r²SCAN+rVV10 predicts that a free-standing (001) film of 3 cation layers cut from polar orthorhombic (Pca21) ZrO2 (polar axis c, bare) (remark: not checked against measurements; includes the effect of the field from its faces' net charge; it may have no barrier to the lower form; only metastable) has an excess stress per face along the cell's 5.06 Å edge (positive if tensile) of 0.72 N/m, an excess stress per face perpendicular to the cell's 5.06 Å edge (positive if tensile) of -2.77 N/m and a magnitude of the shear excess stress per face along the cell's 5.06 Å edge of 0.01 N/m.